Simulation summary

crystal	symmetry	system	method	remark	electric quadrupole coupling constant of strontium-87 [MHz]	net spin within the atom's Voronoi cell [electrons]
tetragonal SrTiO3	I4/mcm	Tc on Ti's site, charge +2, spin 1/2, about C1 symmetry, nucleus: Sr with 12 O at 2.65 to 2.87 Å, 3.42 Å from the atom with the most spin	r2SCAN on HSE06 geometries	some of the distortion may be the host's own	11.8	0.001